Computed values

ordered In₂.₅Ga₀.₅P₂Bi (P3m1)
functional: GGA-PBEsol
formation energy: -0.04 eV per atom

SrCd₂F₆ (P3̄1m)
functional: r²SCAN+D3(BJ)
formation energy: -3.01 eV per atom